DFT results

DFT-LDA gives In3AlGaP5 in C2221, no. 20 a me* of 0.08 mₑ.

HISS gives PbMn2Br6 in C2/m, no. 12 a me* of 0.76 mₑ.

HISS predicts that GaAlS2Se in Cm, no. 8 has a me* of 0.26 mₑ.

r2SCAN+rVV10 predicts that CsCdAs in P4/nmm, no. 129 has a me* of 0.24 mₑ.

rev-vdW-DF2 predicts that Cr2Ga2Se5S in Cm, no. 8 has a me* of 0.81 mₑ.

DFT-LDA predicts that Ag2TeI6 in R-3, no. 148 (remark: doubtful) has a me* of 1.01 mₑ.

r2SCAN meta-GGA gives CsRbMn2Br6 in P-6m2, no. 187 (remark: not the ground state) a me* of 1.44 mₑ.

HSE06+D3(BJ) gives InSnTe in R-3m, no. 166 (remark: doubtful: the gap is so narrow that the bands may be inverted) a me* of 0.04 mₑ.